| formula | symmetry | theory | magnetic moment [Bohr magnetons per atom] |
|---|---|---|---|
| Zr2CrFe3 | Amm2, orthorhombic | PBE | 0.7 |